Simulation summary

* indium monochloride (No. 63), -0.75% biaxial strain in the (001) plane: DD-RSH-CAM computed minimum direct energy gap 2.030 eV
* Sr2Se3 (No. 109), at 2 GPa: mBJ computed minimum direct energy gap 0.986 eV
* BSeF (No. 160): ωB97X computed minimum direct energy gap 9.873 eV
* ramsdellite titanium(IV) oxide (No. 62): r2SCAN meta-GGA computed minimum direct energy gap 3.079 eV [measured: TiO2 (anatase, I41/amd): smallest direct gap 3.5 eV]